First-principles data

r²SCAN run on BaAuAl6 (P4/mmm), Sn substituting for Al (5-fold site), 1 in 24 finished: lattice constant a = 4.486 Å, unit-cell parameter c = 8.519 Å, average distance from the impurity site to the 5 nearest atoms = 2.795 Å, per-atom volume change ΔV/V_0 = 1.164 %
r²SCAN run on W4Nb (C2/m, no. 12) finished: lattice constant a = 13.15 Å, unit-cell parameter b = 4.507 Å, unit-cell parameter c = 2.766 Å, D_calc = 16.94 g/cm^3, average nearest-neighbor distance = 2.735 Å, β angle of the conventional unit cell = 98.04 deg
r²SCAN run on MgLiCsS2 (C2/m, no. 12) finished: lattice constant a = 13.39 Å, unit-cell parameter b = 4.138 Å, unit-cell parameter c = 10.42 Å
PBEsol run on Mn2Fe2Ni3 (I4mm), Pt substituting for Ni (next to 4 Fe, 4 Mn and 4 Ni), 6.67% Pt (remark: doubtful) finished: lattice constant a = 2.453 Å, unit-cell parameter c = 24.67 Å, average distance from the impurity site to the 12 nearest atoms = 2.540 Å, per-atom volume change ΔV/V_0 = 1.851 %
r²SCAN run on IrTi2Si2 (P4/mbm, no. 127), Au_{Ir} center, substituted fraction x = 1/8 finished: lattice constant a = 6.125 Å, unit-cell parameter c = 3.904 Å, average distance from the impurity site to the 4 nearest atoms = 2.444 Å, per-atom volume change ΔV/V_0 = 0.484 %
PBEsol run on Fe6Pt2PdNi (P4mm) finished: lattice constant a = 2.673 Å, unit-cell parameter c = 17.46 Å, D_calc = 11.85 g/cm^3, average nearest-neighbor distance = 2.535 Å, average nearest-neighbor distance around Fe (CN = 12) = 2.592 Å
r²SCAN run on rhombohedral Sb (R-3m, no. 166), Y_{Sb} center, 6.25% Y doping finished: lattice constant a = 4.349 Å, average distance from the impurity site to the 6 nearest atoms = 3.153 Å, per-atom volume change ΔV/V_0 = -1.476 %
PBEsol run on InCu4Dy (F-43m, no. 216), Y_{Dy} center, substituted fraction x = 1/4 finished: lattice constant a = 7.131 Å, average distance from the impurity site to the 16 nearest atoms = 2.991 Å, per-atom volume change ΔV/V_0 = 0.124 %
HSE06+D3 run on In2Ga4Te5Se (Cm) finished: lattice constant a = 17.86 Å, unit-cell parameter b = 4.110 Å, unit-cell parameter c = 10.67 Å, D_calc = 5.361 g/cm^3, average nearest-neighbor distance = 2.607 Å, β angle of the conventional unit cell = 104.2 deg
PBEsol run on Ni4CoFe3 (R3m, no. 160), Ga_{Ni} center (site 4 of 4), 25% Ga doping finished: lattice constant a = 2.528 Å, unit-cell parameter c = 48.34 Å, average distance from the impurity site to the 12 nearest atoms = 2.525 Å, per-atom volume change ΔV/V_0 = 5.774 %
r²SCAN run on Nb2ZrSi2C5 (P3m1, no. 156), B_{Si} center (site 2 of 2), substituted fraction x = 1/8 finished: lattice constant a = 3.280 Å, unit-cell parameter c = 13.84 Å, average distance from the impurity site to the 4 nearest atoms = 1.846 Å, per-atom volume change ΔV/V_0 = -1.248 %
r²SCAN run on HgNaPO4 (Cmcm, no. 63), As_{O} center (site 2 of 2), substituted fraction x = 1/16 finished: lattice constant a = 5.966 Å, unit-cell parameter b = 9.385 Å, unit-cell parameter c = 6.871 Å, mean distance between the dopant and the closest atom = 2.267 Å, per-atom volume change ΔV/V_0 = 7.880 %
r²SCAN run on AlIn2P3 (C2, no. 5) finished: lattice constant a = 5.754 Å, unit-cell parameter b = 17.26 Å, unit-cell parameter c = 5.761 Å
r²SCAN run on SrBiO3 (C2/c) finished: lattice constant a = 10.58 Å, unit-cell parameter b = 6.048 Å, unit-cell parameter c = 10.33 Å
r²SCAN run on Sn3TiS4Te4 (C2/m, no. 12), P_{S} center, substituted fraction x = 1/12 finished: lattice constant a = 12.78 Å, unit-cell parameter b = 8.722 Å, unit-cell parameter c = 7.200 Å, average distance from the impurity site to the 3 nearest atoms = 2.555 Å, per-atom volume change ΔV/V_0 = -0.291 %
r²SCAN run on B1 F5 Li2 (Fddd, no. 70), boron-site zinc, 1/4 substitution finished: lattice constant a = 7.579 Å, unit-cell parameter b = 7.542 Å, unit-cell parameter c = 11.83 Å, average distance from the impurity site to the 4 nearest atoms = 1.835 Å, per-atom volume change ΔV/V_0 = 8.131 %
r²SCAN run on Pd3Pt12Ru (P4/mmm, no. 123), Au_{Pt} center (site 4 of 5), substituted fraction x = 1/24 finished: lattice constant a = 3.923 Å, unit-cell parameter c = 15.74 Å, average distance from the impurity site to the 12 nearest atoms = 2.788 Å, per-atom volume change ΔV/V_0 = 0.448 %
r²SCAN run on ZnBeTe2 (P3m1, no. 156), In_{Zn} center, substituted fraction x = 1/9 finished: lattice constant a = 4.168 Å, unit-cell parameter c = 6.947 Å, average distance from the impurity site to the 4 nearest atoms = 2.851 Å, per-atom volume change ΔV/V_0 = 2.074 %
PBEsol run on Al2FeMn (Cmcm, no. 63) finished: lattice constant a = 5.900 Å, unit-cell parameter b = 5.588 Å, unit-cell parameter c = 5.830 Å, D_calc = 5.692 g/cm^3, average nearest-neighbor distance = 2.493 Å, shortest interatomic distance = 2.490 Å
PBEsol run on Au3PdLa2Ge4 (C222, no. 21) finished: lattice constant a = 6.196 Å, unit-cell parameter b = 6.208 Å, unit-cell parameter c = 10.48 Å
HSE06 run on BiLi2RbCl6 (R-3, no. 148), Pb_{Bi} center, substituted fraction x = 1/4 finished: lattice constant a = 6.663 Å, unit-cell parameter c = 23.76 Å, average distance from the impurity site to the 6 nearest atoms = 2.701 Å, per-atom volume change ΔV/V_0 = -0.171 %
r²SCAN run on Cu4ScLa (P6/mmm, no. 191) finished: lattice constant a = 4.248 Å, unit-cell parameter c = 6.908 Å
r²SCAN+D3(BJ) run on HfTe2 (C2/m, no. 12) finished: lattice constant a = 6.865 Å, unit-cell parameter b = 3.967 Å, unit-cell parameter c = 20.62 Å, D_calc = 7.740 g/cm^3, average nearest-neighbor distance = 2.877 Å, average nearest-neighbor distance around Te (CN = 3) = 2.878 Å
r²SCAN run on Sc6As2P3S (P-1), Zr substituting for Sc (next to 1 As, 3 P and 2 S), 1 in 18 finished: lattice constant a = 3.785 Å, unit-cell parameter b = 7.574 Å, unit-cell parameter c = 8.462 Å, average distance from the impurity site to the 6 nearest atoms = 2.675 Å, per-atom volume change ΔV/V_0 = -0.097 %